Simulation summary

Formula, Symmetry, Case, Theory, Remark, Result, lab value
MnCoNi14, #38, "-3.6% [010] uniaxial strain, lateral dimensions fixed", r²SCAN, -, magnetic moment 1.0 μB per atom, -
C10H4N4S4, #14, -, HSE06+D3(BJ), doubtful, hole mass (harmonic mean over directions) 1.083 m_e, -
SrMnWO6, #149, -, TM, -, formation energy -2.3 eV per atom, -
TlI-type tin monosulfide, -, -, rVV10, -, formation energy -0.6 eV per atom, SnS (Pnma): formation enthalpy = -100 kJ/mol (298 K)
La5As4Bi, #139, under uniaxial strain of -3% in the [110] direction, PBEsol, -, reflectance at 589 nm 35.30 %; refractive index at 589 nm 3.138; extinction coefficient at 589 nm 1.509; extinction coefficient at 193 nm 2.399, -
ZrPdGe4, #10, -, OFR2, doubtful: it includes the strain energy of another functional's geometry, formation energy -0.1 eV per atom, -
Nb4W2CoNi, R-3m, +1% biaxial strain in the (0001) plane, PBEsol+DMFT, -, largest lasting moment of a d shell in the paramagnet 0.690 μB; largest instantaneous moment of a d shell 1.736 μB; mass enhancement of the quasiparticles 1.562, -
HgBrI, #36, P = 2 GPa, vdW-DF-C09, doubtful, volume 30 Å³ per atom, -
Fe7Ni2, #164, "+3.6% equibiaxial strain in (0001), other strain components zero", PET-OMat-S (machine-learned potential), -, "energy relative to the unstrained cell 34.30 meV/atom; mean in-plane stress, positive in tension 12.44 GPa", -
CaSn2, #166, -, PET-MAD-S 1.6 (machine-learned potential), -, volume 32 Å³ per atom, -
TiNi4Pt5, #123, -, PET-OMat-S (machine-learned potential), -, formation energy -0.3 eV per atom, -
Pd12In3Sn, #123, with the lattice vectors of Ag12In3Sn, LDA, -, density of states within about 0.4 eV of the Fermi level 0.874 states/eV per atom, -